Crystal; Symmetry; Theory; Result
La6BiSe3S2; C2/m; r2SCAN+rVV10; "NN La–S separation 2.94 Å; NN La–Se separation 2.97 Å; NN La–Bi separation 3.15 Å"
C11H11FN2OS; P-1, triclinic; r2SCAN+rVV10; "NN H–N separation 1.02 Å; NN C–H separation 1.08 Å; NN C–O separation 1.22 Å; NN C–N separation 1.33 Å; NN C–F separation 1.36 Å; shortest C–C distance 1.38 Å"
intermetallic CoPd7; I4/mmm, tetragonal; r2SCAN; "NN Co–Pd separation 2.71 Å; shortest Pd–Pd distance 2.71 Å"
Y2CoNiB2N2; P-4m2; r2SCAN; "NN B–N separation 1.49 Å; NN Co–B separation 2.08 Å; NN Ni–B separation 2.08 Å; NN Y–N separation 2.36 Å"
Ba2Sr3Ge3Si4; P-62m; r2SCAN; "shortest Si–Si distance 2.42 Å; NN Ge–Si separation 2.53 Å; NN Sr–Si separation 3.21 Å; NN Ba–Ge separation 3.57 Å"
Rb2VSe2S; C2/m, monoclinic; r2SCAN+rVV10; "NN V–S separation 2.23 Å; NN V–Se separation 2.27 Å; NN Rb–Se separation 3.37 Å"
Er2Mo3O10(SeO3)2·H2O; P2_1/m, monoclinic; r2SCAN; "NN H–O separation 0.98 Å; NN Se–O separation 1.68 Å; NN Mo–O separation 1.73 Å; NN Er–O separation 2.14 Å"
cobalt titanium selenide CoTi5Se10; P-1, triclinic; r2SCAN; "NN Ti–Se separation 2.52 Å; NN Co–Se separation 2.54 Å"